First-principles data

| compound | system | functional | remark | ratio of mid-film to bulk polar displacement along the bulk polar direction [%] | magnitude of the in-plane cation off-centering relative to the anions at the slab center [angstrom] | out-of-plane cation displacement relative to the anions at the slab centre (towards the positive face) [angstrom] |
|---|---|---|---|---|---|---|
| substrate-free Hf0.5Zr0.5O2 film with a thickness of 5 cation layers, cut parallel to the (111) plane of the polar Pca21 crystal | polar axis c, Hf and Zr in alternate planes, with 2 × (O replaced by 2 F) on each face per 45 Å² cell | r²SCAN+rVV10 | not checked against measurements | 78 | 0.227 | 0.063 |
| a free-standing (111) film of 3 cation layers cut from polar orthorhombic (Pca21) ZrO2 | polar axis c, with 4 × (O replaced by 2 F) on each face per 46 Å² cell | r²SCAN+rVV10 | not checked against measurements; it may have no barrier to the lower form; only metastable | 73 | 0.185 | 0.117 |
| substrate-free HfO2 film with a thickness of 3 cation layers, cut parallel to the (111) plane of the polar Pca21 crystal | polar axis c, 1×2 cell, with 1 × (O²⁻ added on the positive face and O²⁻ taken off on the negative face) per 90 Å² cell | r²SCAN+rVV10 | not checked against measurements | 103 | 0.222 | 0.197 |